Calculated properties

Within scalar-relativistic Hartree-Fock, a pair of neutral Ru and Xe atoms in vacuum (lowest electronic state found, relative to the separate atoms) (remark: not checked against measurements) is found to have an interatomic potential energy U(r) at r = 0.35 Å of 8940.3 eV, an interatomic potential energy U(r) at r = 0.4 Å of 6180.4 eV, an interatomic potential energy U(r) at r = 0.45 Å of 4472.3 eV, an interatomic potential energy U(r) at r = 0.5 Å of 3331.8 eV, an interatomic potential energy U(r) at r = 0.6 Å of 1908.6 eV and an interatomic potential energy U(r) at r = 0.7 Å of 1108.6 eV. a pair of neutral In and I atoms in vacuum (lowest electronic state found, relative to the separate atoms) was studied in scalar-relativistic LDA (remark: not checked against measurements), where its interatomic potential energy U(r) at r = 0.8 Å equals 732.4 eV, its interatomic potential energy U(r) at r = 0.9 Å equals 466.4 eV, its interatomic potential energy U(r) at r = 1 Å equals 294.9 eV, its interatomic potential energy U(r) at r = 1.1 Å equals 187.7 eV, its interatomic potential energy U(r) at r = 1.2 Å equals 121.1 eV and its interatomic potential energy U(r) at r = 1.3 Å equals 79.14 eV. Within scalar-relativistic CCSD(T), an isolated system of two neutral oxygen atoms (lowest electronic state found, relative to the separate atoms) (remark: not checked against measurements) is found to have an interatomic potential energy U(r) at r = 0.07 Å of 8411.4 eV, an interatomic potential energy U(r) at r = 0.1 Å of 5022.5 eV, an interatomic potential energy U(r) at r = 0.125 Å of 3524.1 eV, an interatomic potential energy U(r) at r = 0.15 Å of 2582.0 eV, an interatomic potential energy U(r) at r = 0.2 Å of 1524.3 eV and an interatomic potential energy U(r) at r = 0.25 Å of 994.1 eV. Within scalar-relativistic Hartree-Fock, a pair of neutral Ti and Ru atoms in vacuum (lowest electronic state found, relative to the separate atoms) (remark: not checked against measurements) is found to have an interatomic potential energy U(r) at r = 1.2 Å of 37.20 eV, an interatomic potential energy U(r) at r = 1.3 Å of 21.99 eV, an interatomic potential energy U(r) at r = 1.4 Å of 13.08 eV, an interatomic potential energy U(r) at r = 1.5 Å of 8.201 eV and an interatomic potential energy U(r) at r = 1.6 Å of 5.807 eV. Within scalar-relativistic r2SCAN, a pair of neutral Al and Te atoms in vacuum (lowest electronic state found, relative to the separate atoms) (remark: not checked against measurements) is found to have an interatomic potential energy U(r) at r = 1.8 Å of 1.643 eV, an interatomic potential energy U(r) at r = 2 Å of -1.783 eV and an interatomic potential energy U(r) at r = 2.2 Å of -3.089 eV. Within scalar-relativistic ωB97M-V, a pair of neutral Mg and Mo atoms in vacuum (lowest electronic state found, relative to the separate atoms) (remark: not checked against measurements) is found to have an interatomic potential energy U(r) at r = 1.1 Å of 65.55 eV, an interatomic potential energy U(r) at r = 1.2 Å of 43.35 eV, an interatomic potential energy U(r) at r = 1.3 Å of 28.89 eV, an interatomic potential energy U(r) at r = 1.4 Å of 19.68 eV, an interatomic potential energy U(r) at r = 1.5 Å of 13.83 eV and an interatomic potential energy U(r) at r = 1.6 Å of 10.08 eV. Within scalar-relativistic CCSD(T), an isolated pair of neutral B and Cs atoms (lowest electronic state found, relative to the separate atoms) (remark: not checked against measurements) is found to have an interatomic potential energy U(r) at r = 2 Å of 1.087 eV, an interatomic potential energy U(r) at r = 2.2 Å of 0.052 eV and an interatomic potential energy U(r) at r = 2.4 Å of -0.502 eV. an isolated pair of neutral P and In atoms (lowest electronic state found, relative to the separate atoms) was studied in scalar-relativistic CCSD(T) (remark: not checked against measurements), where its interatomic potential energy U(r) at r = 0.25 Å equals 7883.1 eV, its interatomic potential energy U(r) at r = 0.3 Å equals 5253.7 eV, its interatomic potential energy U(r) at r = 0.35 Å equals 3645.9 eV, its interatomic potential energy U(r) at r = 0.4 Å equals 2559.6 eV, its interatomic potential energy U(r) at r = 0.45 Å equals 1842.3 eV and its interatomic potential energy U(r) at r = 0.5 Å equals 1361.5 eV. an isolated pair of neutral Ne and S atoms (lowest electronic state found, relative to the separate atoms) was studied in scalar-relativistic ωB97M-V (remark: not checked against measurements), where its interatomic potential energy U(r) at r = 1.4 Å equals 6.013 eV, its interatomic potential energy U(r) at r = 1.5 Å equals 4.267 eV, its interatomic potential energy U(r) at r = 1.6 Å equals 3.157 eV, its interatomic potential energy U(r) at r = 1.8 Å equals 2.010 eV, its interatomic potential energy U(r) at r = 2 Å equals 1.223 eV and its interatomic potential energy U(r) at r = 2.2 Å equals 0.586 eV. a pair of neutral Li and Os atoms in vacuum (lowest electronic state found, relative to the separate atoms) was studied in scalar-relativistic r2SCAN (remark: not checked against measurements), where its interatomic potential energy U(r) at r = 0.125 Å equals 9476.8 eV, its interatomic potential energy U(r) at r = 0.15 Å equals 6742.0 eV, its interatomic potential energy U(r) at r = 0.2 Å equals 3719.7 eV, its interatomic potential energy U(r) at r = 0.25 Å equals 2261.3 eV, its interatomic potential energy U(r) at r = 0.3 Å equals 1479.2 eV and its interatomic potential energy U(r) at r = 0.35 Å equals 1011.7 eV. Within scalar-relativistic CCSD(T), a pair of neutral Co and Zn atoms in vacuum (lowest electronic state found, relative to the separate atoms) (remark: not checked against measurements) is found to have an interatomic potential energy U(r) at r = 1.4 Å of 15.15 eV, an interatomic potential energy U(r) at r = 1.5 Å of 9.777 eV, an interatomic potential energy U(r) at r = 1.6 Å of 6.283 eV, an interatomic potential energy U(r) at r = 1.8 Å of 2.501 eV, an interatomic potential energy U(r) at r = 2 Å of 0.928 eV and an interatomic potential energy U(r) at r = 2.2 Å of 0.349 eV. a pair of neutral N and Hf atoms in vacuum (lowest electronic state found, relative to the separate atoms) was studied in scalar-relativistic MP2 (remark: not checked against measurements), where its interatomic potential energy U(r) at r = 0.5 Å equals 748.3 eV, its interatomic potential energy U(r) at r = 0.6 Å equals 411.4 eV and its interatomic potential energy U(r) at r = 0.7 Å equals 230.4 eV.